Computed values

At the r2SCAN meta-GGA level, orthorhombic In₉Au₄Sr₁₁ (Cmmm) shows a number of 5d electrons per gold atom in filled states of 9.8, a centroid of the occupied Au 5d PDOS (E_F = 0) of -4.65 eV, a number of 5s electrons per indium atom in filled states of 1.5, a centroid of the occupied In 5s PDOS (E_F = 0) of -5.10 eV, a number of 5p electrons per indium atom in filled states of 2.8 and a centroid of the occupied In 5p PDOS (E_F = 0) of -1.36 eV.
At the r2SCAN meta-GGA level, orthorhombic Ga₂Sc₅Ge₂ (Cmce) shows a number of 4s electrons per germanium atom in filled states of 1.5, a centroid of the occupied Ge 4s PDOS (E_F = 0) of -8.23 eV, a number of 4p electrons per germanium atom in filled states of 3.3 and a centroid of the occupied Ge 4p PDOS (E_F = 0) of -1.98 eV.
According to r²SCAN+rVV10, C13H16N2O2 (Cc) has a number of 2p electrons per carbon atom in filled states of 2.8, a C 2p-band center vs. VBM (occupied states) of -4.73 eV, a number of 1s electrons per hydrogen atom in filled states of 0.7, a H 1s-band center vs. VBM (occupied states) of -5.35 eV, a number of 2p electrons per oxygen atom in filled states of 4.7 and an O 2p-band center vs. VBM (occupied states) of -3.90 eV.
At the r2SCAN meta-GGA level, rhombohedral Cu₃IrZr₄ (R-3m) shows a number of 4d electrons per zirconium atom in filled states of 3.2, a centroid of the occupied Zr 4d PDOS (E_F = 0) of -2.29 eV, a number of 5d electrons per iridium atom in filled states of 7.9, a centroid of the occupied Ir 5d PDOS (E_F = 0) of -3.53 eV, a number of 3d electrons per copper atom in filled states of 9.7 and a centroid of the occupied Cu 3d PDOS (E_F = 0) of -3.30 eV.